Simulation summary

InGaZnO₄ (amorphous, low density, 5.24 g/cm³), O atom (neighbours Zn at 1.88 Å (which has 3 O), Zn at 1.89 Å (4 O), Zn at 2.08 Å (4 O), In at 2.17 Å (5 O)), defect-free, quenched sample 1 by LAK ΔSCF on r2SCAN geometries (remark: not checked against measurements; a learned potential made the glass) -> O 1s chemical shift in binding energy, referenced to the average of all O sites in the defect-free film 0.36 eV
non-crystalline SiO₂ carrying 4.1 OH per nm² of surface, O atom (in a molecule with no bond to the surface; bonded to C; one of 6 alike) of intact adsorbed dicobalt hexacarbonyl tert-butylacetylene, coverage 0.69 per nm² by PBEsol ΔSCF on r2SCAN+rVV10 geometries (remark: not checked against measurements; one small patch, and a learned potential made the glass; the surface is metastable, as it has a lower form) -> core-level O 1s binding-energy shift (relative to O bonded to C in gaseous CCTBA) -0.59 eV
amorphous Al2O3 on amorphous InGaZn4O7, O atom (bonded to 2 Al at 1.78 to 1.81 Å and 1 Zn at 2.20 Å; 4.1 Å from the defect's centre; 0.6 Å into the amorphous Al2O3 from the interface) at an O vacancy with 2 N in place of 2 O beside it (charge +3; spin moment 1 μB; 1.3 Å into the amorphous Al2O3 from the interface) in a stack by PBEsol ΔSCF on HSE06 geometries (remark: atoms' shifts narrowly missed their lab check; one small model of the interface; the mean of any spin-split line; includes a wider rearrangement of the stack; atoms move off their sites) -> O 1s core-level shift relative to the same atom in the defect-free structure 1.35 eV
nitrided Si(001)/SiO₂ stack, O atom (bonded to 2 Si at 1.60 to 1.68 Å with an angle of 153°; 2.5 Å from the defect's centre; 0.3 Å into the amorphous SiO2 from the interface) at a regular Si-Si bond with added H (charge -1; 1.2 Å into the Si from the interface) in a stack by PBEsol ΔSCF on HSE06 geometries (remark: atoms' shifts narrowly missed their lab check; one small model of the interface; atoms move off their sites) -> O 1s core-electron binding energy shift (ΔCEBE), zeroed at the interior average of the amorphous SiO₂ film without the defect -1.42 eV, initial-state contribution to the O 1s core-level shift relative to the mean line position inside defect-free amorphous SiO₂ -0.37 eV, final-state contribution to the O 1s core-level shift relative to the mean line inside defect-free amorphous SiO₂ -1.05 eV
amorphous In-Ga-Zn oxide (In:Ga:Zn = 3:1:2), O atom (of a hydroxyl; neighbours Ga at 1.89 Å (which has 4 O), In at 2.13 Å (5 O); H at 0.977 Å; 0.98 Å from the defect) at interstitial H (charge -1; as a hydroxyl; nearest metals Ga at 2.4 Å, In at 2.6 Å, In at 2.7 Å, Zn at 3.3 Å and In at 3.6 Å) by HSE06 ΔSCF on r2SCAN geometries (remark: a learned potential made the glass; it may ionize in a larger cell; metals trap two of the electrons, and in HSE06 such forms are almost never as stable as charge +1; without the cell's charged background, about 0.2 eV higher per unit of positive charge) -> O 1s chemical shift in binding energy, referenced to the average of all O sites in the defect-free film 1.56 eV
monoclinic HfO₂, Oᵢ center, charge -2, atom: O with 3 Hf at 2.07 to 2.17 Å and 5 O at 2.34 to 2.60 Å, part of the defect by PBEsol ΔSCF on r2SCAN geometries (remark: such values missed their lab check) -> O 1s core-level binding energy shift relative to the average over O sites in the perfect crystal -1.43 eV
amorphous In-Ga-Zn-O (In:Ga:Zn = 1:3:6), O atom (neighbours Ga at 1.91 Å (which has 3 O), Ga at 1.94 Å (4 O), Zn at 2.02 Å (4 O), Zn at 2.04 Å (5 O); 2.7 Å from the defect) at interstitial H (charge -1; as H on metal; nearest metals Ga at 1.6 Å, In at 2.4 Å, Zn at 2.9 Å, Ga at 2.9 Å and Ga at 3.0 Å) by LAK ΔSCF on r2SCAN geometries (remark: not checked against measurements; a learned potential made the glass; usually not the lowest form at this charge; without the cell's charged background, about 0.2 eV higher per unit of positive charge) -> O 1s chemical shift in binding energy, referenced to the average of all O sites in the defect-free film 0.79 eV
amorphous HfO₂ on an amorphous SiO₂ substrate, O atom (bonded to 1 Si at 1.65 Å and 2 Hf at 2.14 to 2.32 Å; 2.3 Å from the defect's centre; 1.2 Å into the amorphous HfO2 from the interface) at an O vacancy (charge +2; 2.7 Å into the amorphous HfO2 from the interface) in a stack by PBEsol ΔSCF on HSE06 geometries (remark: atoms' shifts narrowly missed their lab check; one small model of the interface; includes a wider rearrangement of the stack) -> O 1s core-level shift relative to the same atom in the defect-free structure 1.08 eV, initial-state part of the defect-induced O 1s BE shift (same atom, with vs. without the defect) 1.18 eV, final-state contribution to the O 1s core-level shift relative to the same atom without the defect -0.10 eV
clean RuAl(110), O atom (bonded to C) of intact adsorbed Co(CO)3(NO), coverage 1.00 per nm² by r2SCAN ΔSCF on r2SCAN+rVV10 geometries (remark: not checked against measurements; at best metastable, as a reacted form is lower; a charge-transfer final state, so the main line may lie higher) -> O 1s XPS chemical shift referenced to O bonded to C in the free Co(CO)₃(NO) molecule after addition of the adsorbate-free surface's work function -2.89 eV, final-state relaxation contribution to the O 1s chemical shift from oxygen bonded to carbon in the free Co(CO)₃(NO) molecule, vacuum-referenced by adding the adsorbate-free surface's work function -2.39 eV